Cd1 Cu6 O8 [Fm$\bar{3}$m]
functional: DFT-r2SCAN
density: 5.39 g/cm3
decomposition energy ΔE$_{d}$ (compound minus competing phases): 64 meV atom⁻¹
cohesive energy per atom: 3.90 eV per atom
electronic density of states at the Fermi level N(E$_{F}$): 0.25 per eV per atom

Al1 Ge1 [P$\bar{1}$]
functional: DFT-r2SCAN
density: 3.91 g/cm3
decomposition energy ΔE$_{d}$ (compound minus competing phases): 49 meV atom⁻¹
cohesive energy per atom: 3.69 eV per atom
electronic density of states at the Fermi level N(E$_{F}$): 0.02 per eV per atom

Mo1 N8 Ti7 [Fm$\bar{3}$m]
functional: r²SCAN+rVV10
density: 5.94 g/cm3
decomposition energy ΔE$_{d}$ (compound minus competing phases): 28 meV atom⁻¹
cohesive energy per atom: 6.74 eV per atom
electronic density of states at the Fermi level N(E$_{F}$): 0.40 per eV per atom

Er1 O4 V1 [I4$_{1}$/a]
functional: r²SCAN+rVV10
density: 6.86 g/cm3
decomposition energy ΔE$_{d}$ (compound minus competing phases): 7 meV atom⁻¹

Co1 Ni1 Si3 [P6$_{3}$mc]
functional: DFT-r2SCAN
density: 5.29 g/cm3
decomposition energy ΔE$_{d}$ (compound minus competing phases): 104 meV atom⁻¹
cohesive energy per atom: 5.02 eV per atom
electronic density of states at the Fermi level N(E$_{F}$): 0.34 per eV per atom

Ba6 O2 Sb3 [C2/m]
functional: DFT-r2SCAN
density: 4.95 g/cm3
decomposition energy ΔE$_{d}$ (compound minus competing phases): 176 meV atom⁻¹
cohesive energy per atom: 4.00 eV per atom

Cu1 Ga1 Hg2 Te4 [I$\bar{4}$2m]
functional: DFT-r2SCAN
density: 6.96 g/cm3
decomposition energy ΔE$_{d}$ (compound minus competing phases): 15 meV atom⁻¹
cohesive energy per atom: 2.35 eV per atom

Al1 N1 Zr3 [Cmcm]
functional: DFT-r2SCAN
density: 5.97 g/cm3
decomposition energy ΔE$_{d}$ (compound minus competing phases): -44 meV atom⁻¹
cohesive energy per atom: 6.18 eV per atom
electronic density of states at the Fermi level N(E$_{F}$): 0.51 per eV per atom

Al1 C4 Ti6 [Pmma]
functional: DFT-r2SCAN
density: 4.42 g/cm3
decomposition energy ΔE$_{d}$ (compound minus competing phases): 24 meV atom⁻¹
cohesive energy per atom: 6.52 eV per atom
electronic density of states at the Fermi level N(E$_{F}$): 0.38 per eV per atom

YZr4N5 [Immm]
functional: DFT-r2SCAN
density: 6.97 g/cm3
decomposition energy ΔE$_{d}$ (compound minus competing phases): 29 meV atom⁻¹
cohesive energy per atom: 7.02 eV per atom
electronic density of states at the Fermi level N(E$_{F}$): 0.29 per eV per atom

La4Pt3Te [Cmcm]
functional: r²SCAN+rVV10
density: 9.69 g/cm3
decomposition energy ΔE$_{d}$ (compound minus competing phases): 54 meV atom⁻¹
cohesive energy per atom: 6.06 eV per atom
electronic density of states at the Fermi level N(E$_{F}$): 0.70 per eV per atom

μ-Mo$_{6}$Co$_{7}$
functional: DFT-r2SCAN
density: 9.84 g/cm3
decomposition energy ΔE$_{d}$ (compound minus competing phases): 82 meV atom⁻¹
cohesive energy per atom: 5.04 eV per atom
electronic density of states at the Fermi level N(E$_{F}$): 0.86 per eV per atom

Al7 Co2 Fe2 [R$\bar{3}$m]
functional: DFT-r2SCAN
density: 4.24 g/cm3
decomposition energy ΔE$_{d}$ (compound minus competing phases): 229 meV atom⁻¹
cohesive energy per atom: 4.12 eV per atom
electronic density of states at the Fermi level N(E$_{F}$): 0.50 per eV per atom

Cd2 Ga1 Li1 Te4 [I$\bar{4}$]
functional: r²SCAN+rVV10
density: 5.31 g/cm3
decomposition energy ΔE$_{d}$ (compound minus competing phases): 4 meV atom⁻¹
cohesive energy per atom: 2.78 eV per atom

LaYbSe3 [Cmcm]
functional: r²SCAN+rVV10
density: 6.81 g/cm3
decomposition energy ΔE$_{d}$ (compound minus competing phases): 34 meV atom⁻¹
cohesive energy per atom: 5.05 eV per atom
electronic density of states at the Fermi level N(E$_{F}$): 0.30 per eV per atom

vulcanite CuTe [Pmmn]
functional: rev-vdW-DF2
density: 7.00 g/cm3
decomposition energy ΔE$_{d}$ (compound minus competing phases): -4 meV atom⁻¹
electronic density of states at the Fermi level N(E$_{F}$): 0.38 per eV per atom
observed: density = 7.09 g/cm³ (orthorhombic, 298 K)